Simulation summary

We ran DFT-PBEsol on the band of the O-H stretch of weakly hydrogen-bonded OH bonded to Hf (one mode per cell) at the reacting site after the step O-Hf(C5H5)(NMe2)(OH)* + H2O → O-Hf(C5H5)(OH)2* + HNMe2 (earlier: HfCp(NMe2)3 binds at O-H and loses NMe2 as HNMe2, then H2O replaces the grafted group's NMe2 with OH, releasing HNMe2) on hydroxylated (101) face of α-cristobalite SiO$_2$ with 4.9 OH nm⁻² present as single silanols (cell covering 1.6 square nanometres) (remark: not checked against measurements; the product may have lower forms) and found that its IR intensity per cell from the dynamic dipole normal to the surface is 47 km/mol.